At the PBEsol + Boltzmann transport with a constant mean free path level, Ca1 Cu1 Sn1 (space group Imm2) (geometry optimized at the r²SCAN level, axis convention a < c < b) (remark: not checked against measurements) shows an orbital magnetoresistance with the field perpendicular to the current (three-axis average, field × mean free path = 100 T nm) of 2.8 %, an orbital magnetoresistance with the field perpendicular to the current (three-axis average, field × mean free path = 1000 T nm) of 88 %, an ordinary (orbital) longitudinal magnetoresistance averaged over three axes at a field–mean-free-path product of 100 T nm of 1.2 % and an ordinary (orbital) longitudinal magnetoresistance averaged over three axes at a field–mean-free-path product of 1000 T nm of 25 %.